DFT results

At the r2SCAN level, V6CrSn [Pm-3] shows an absolute value of the spin moment μS at the V site (SOC included) of 0.32 Bohr magnetons, an absolute value of the spin moment μS at the Cr site (SOC included) of 2.21 Bohr magnetons and a net spin magnetisation including spin-orbit coupling of 0.09 μB per formula unit.
According to r2SCAN, orthorhombic titanium platinum phosphide (TiPtP) [Pnma] has an atomic volume of 15 Å³ per atom.